Simulation summary

r²SCAN+rVV10 predicts that the reaction NH2(g) + H* → NH3(g) (abstraction by a radical) at a surface Si atom on SiC (4H polytype, (0001) face, H-covered) (0.98 nm² cell) has a saddle-point distance R(N···H) of the bond formed in the reaction of 1.68 Å and a TS bond length of the scissile Si-H bond of 1.55 Å.
r²SCAN gives the Pt solute–vacancy exchange jump into a neighboring W site of cubic wolfram in Im-3m (2.74 Å jump with fractional vector 0.5, 0.5, 0.5) (remark: not checked against measurements) an energy barrier Eb of 1.02 eV.
LAK on r²SCAN geometries gives an In atom (neighbours O at 2.05, 2.14, 2.15, 2.15 and 2.31 Å; nearest metal Zn at 2.97 Å; 2.11 Å from the defect) with the most spin in its sphere at an O vacancy holding one H (charge 0; as H on metal; the missing O was bonded to 3 In; nearest metals In at 2.1 Å, In at 2.1 Å, In at 2.2 Å, Zn at 2.9 Å and Ga at 3.5 Å) in a-InGaZnO4 obtained at a quenching rate of 3 K ps⁻¹ (remark: not checked against measurements; a learned potential made the glass; it may ionize in a larger cell; the isotropic part lacks core polarization; this form is never the stable one in HSE06) an isotropic hyperfine interaction with the indium-115 nucleus of 1059 MHz, a ¹¹⁵In A-tensor principal value (smallest by absolute value) of 1010 MHz, a ¹¹⁵In hyperfine coupling tensor principal component (intermediate in magnitude) of 1012 MHz and a principal value of A(¹¹⁵In) with the largest magnitude of 1155 MHz.
rev-vdW-DF2 gives the reaction Ru(acac)2(CO)2(g) + 2 O3(g) → Ru(s) + 12 CO(g) + 7 H2(g) (acac: acetylacetonate) (remark: this method missed its lab check, putting depositions too far uphill) a reaction energy from total electronic energies of 1.43 eV, a reaction free energy ΔG(T = 200 °C, pi = 1 bar for each gas) of -11.66 eV, a reaction free energy ΔG(T = 300 °C, pi = 1 bar for each gas) of -13.95 eV and a reaction free energy ΔG(T = 400 °C, pi = 1 bar for each gas) of -16.25 eV.
harmonic transition-state theory on optB88-vdW//rev-vdW-DF2 predicts that the conversion of adsorbed N(CH3)2 and adsorbed NH3 into adsorbed HN(CH3)2 and adsorbed NH2 on N/Ti-terminated TiN(100) (remark: the same calculation in rev-vdW-DF2 missed its lab check on barriers; a lower minimum lies just before the saddle) has a log10 of the forward rate coefficient in s⁻¹ per surface site at 200 °C, for unit coverages of the reactants of 11.0, a log10 of the forward rate coefficient in s⁻¹ per surface site at 300 °C, for unit coverages of the reactants of 11.3 and a log10 of the forward rate coefficient in s⁻¹ per surface site at 400 °C, for unit coverages of the reactants of 11.6.
rev-vdW-DF2 gives AlCl adsorbed on Ni(111) a d_min(Al–Ni), adsorbate Al to surface Ni of 2.35 Å and a r(Al–Cl) within the adsorbate of 2.09 Å.
r²SCAN+SOC gives orthorhombic K6ZnBi5 in Pmmn (r2SCAN structure, axes a < c < b) (remark: without dispersion, so weakly bound layers or chains may lie too far apart; its Fermi surface is small, so slight doping could change this greatly) a ρλ along the a axis at constant λ of 56.4 ×10⁻¹⁶ Ω m², a (ρ₀λ)_b, constant mean free path of 4320 ×10⁻¹⁶ Ω m², a c-axis ρ₀λ figure of merit in the constant-mean-free-path approximation of 4880 ×10⁻¹⁶ Ω m² and a ρλ product (constant mean free path, from the direction-averaged conductivity) of 165 ×10⁻¹⁶ Ω m².
r²SCAN+rVV10 predicts that Ca adatom on a free-standing 1H-MoS2 monolayer with a V_S2 column vacancy (top and bottom S of the same column missing) (where it lands, in a periodic sheet of 79 atoms) has an E_HOMO vs. vacuum level on the side with the atom of -4.69 eV and an ε_LUMO relative to E_vac on the atom's side of -3.95 eV.
r²SCAN+rVV10 gives a C atom (in C6H7; bonded to 3 H and C) of reacted Pt(MeCp)Me3 (split into C8H13Pt (on Si) and CH3 (on Si)) on clean Si(100)-p(2×2) with buckled dimers (coverage 0.85 per nm²) (remark: other products may be lower) a bond distance R(C–H) of 1.09 Å, a C-C bond distance of 1.53 Å and a height z (z = 0 at the top heavy atom of the adsorbate-free surface) of 1.6 Å.
r²SCAN ΔSCF predicts that an In atom (neighbours O at 2.10, 2.12, 2.18, 2.22, 2.28 and 2.43 Å; nearest metal Zn at 3.14 Å) in amorphous In-Ga-Zn-O (In:Ga:Zn = 10:1:1) (defect-free, quenched sample 3) (remark: not checked against measurements; a learned potential made the glass) has an In 3d BE shift vs. mean In BE of the defect-free film of 0.02 eV.
PBEsol + transition-state theory with r²SCAN vibrations gives Ru_Al-V_Al pair in cubic ruthenium monoaluminide in Pm-3m (remark: the same calculation in r2SCAN missed its lab check on diffusion in compounds; its lowest form is Ru vacancy plus 2 × Ru on Al's site; uses lower magnetic states in which it wasn't relaxed) a log₁₀ of the defect's own diffusivity (cm²/s, not multiplied by defect concentration) at 300 °C of -26.5.
PBE0-D3(BJ)//ωB97X-D3(BJ) gives the gas-phase dissociation Si(CH2tBu)(OMe)3 → Si(OMe)3 + CH2tBu (remark: not checked against measurements) a D_0 of 3.85 eV.
scalar-relativistic r²SCAN gives an isolated pair of neutral Li and S atoms (lowest electronic state found) a highest occupied molecular orbital energy at a separation of 1.2 Å of -5.63 eV, a highest occupied molecular orbital energy at a separation of 1.3 Å of -6.35 eV, a highest occupied molecular orbital energy at a separation of 1.4 Å of -6.09 eV, a highest occupied molecular orbital energy at a separation of 1.5 Å of -5.86 eV and a highest occupied molecular orbital energy at a separation of 1.6 Å of -5.66 eV.
r²SCAN predicts that an O atom (neighbours Zn at 2.01 Å (which has 4 O), In at 2.14 Å (5 O), In at 2.14 Å (5 O), In at 2.37 Å (5 O)) in amorphous In-Ga-Zn-O (In:Ga:Zn = 2:1:3) (defect-free, quenched sample 2) (remark: not checked against measurements; a learned potential made the glass) has an O 1s XPS binding energy shift (initial-state approximation) referenced to the mean of all O sites in the defect-free film of 0.16 eV.
ωB97M-V//ωB97X-D3(BJ) gives gaseous PtO3 (name: platinum trioxide) (remark: spin-contaminated) an energy change of the cation on relaxation from the neutral geometry of -0.05 eV.
r²SCAN + T-matrix and Boltzmann transport predicts that Mo incorporated on the B sublattice (Mo_B) in cubic boron nitride in F-43m (charge +1, 2 unpaired electrons, no free-carrier scattering, 1e20 defects/cm³) (remark: this method missed its lab check on dopants that give free carriers; the defect's scattering is probably a little low; leaves out scattering by the defect's spin or reorientation) has a lattice thermal conductivity κL at 300 K including only the force-constant perturbation of the defect of 361 W/m-K.